Computed values

ordered Mg0.5Zn0.5O (Ima2), uniaxially strained by +1.5% along [010] | GGA-PBEsol | lattice constant a: 6.463 Å | lattice constant b: 6.523 Å | lattice constant c: 9.035 Å | density: 4.244 g/cm³ | mean distance to the nearest neighbour: 1.971 Å | shortest distance from O to its first shell of neighbours: 1.964 Å